Simulation summary

Compound & Space group & Case & Functional & Remark & Result \\
\hline
Ca4Zr3O10 & I4/mmm & - & rigid-ion Morse (force field) & without LO-TO splitting & highest phonon wavenumber at q = 0 (without LO–TO splitting) 940 cm^-1 \\
HfZrI4Cl2 & C2 & -2% biaxial strain in the (001) plane & DFT-LDA & - & cell volume per atom 31.1 A^3/atom \\
RuNi2Pt2Pd & I-4m2 & - & r²SCAN & - & density of states N(E) averaged over approximately EF ± 0.4 eV 1.203 states/eV per atom; spin polarisation near the Fermi level -30.67 %; highest spin moment of any atom 0.787 Bohr magnetons \\
C11H12FAtN4O3 & P1 & - & DFT-LDA & - & hole effective mass mh* harmonically averaged over directions 2.082 m₀ \\
Mn3Fe2Co2 & Fmmm & +2.4% uniaxial strain along [001] & PET-OMat-S (machine-learned potential) & - & strain energy per atom 4.188 meV atom⁻¹; σ (uniaxial, tension positive) 5.072 GPa \\
W3Au & Pm-3n & - & r²SCAN & - & lattice parameter along the a axis 5.042 Å; mass per unit volume 19.39 g/cm3; average nearest-neighbor distance 2.596 Å; distance from gold to the closest atom in its first coordination shell 2.819 Å; d_max from Au to its first coordination shell 2.819 Å \\
RhCoNi2Cu2 & Cm & - & GGA-PBEsol & - & mass per unit volume 9.913 g/cm3; average nearest-neighbor distance 2.474 Å; lattice parameter along the a axis 9.248 Å; b-axis length 2.540 Å; c 6.011 Å; β (conventional cell) 105.4 deg \\
Sr2AuO2I & R-3m & - & HSE & - & calculated band gap 3.57 eV \\